Calculated properties

[ωB97X-D3(BJ)] gaseous ZrF4(NHMe2)⁻, doublet, anion of: (dimethylamine)tetrafluorozirconium (remark: the ion is at best metastable): smallest zirconium–fluorine internuclear separation (central atom to ligand) = 1.989 angstrom, longest center-to-ligand Zr–F distance = 2.050 angstrom, Zr–N separation = 2.479 angstrom, θ_min(F–Zr–F) = 94 degrees, largest F–Zr–F bond angle = 160 degrees, smallest F–Zr–N bond angle = 71 degrees